At the RPBE at r2SCAN's lattice level, the Al-Si pair (Al_Ga–Si_Ga) in beta-gallia (space group C2/m) (q = +1, 6- and 4-fold Ga sites, Cs symmetry) shows an average distance between the defect Si atom and 4 neighboring O atoms of 1.659 Å and an average distance between the defect Al atom and 3 neighboring O atoms of 1.881 Å.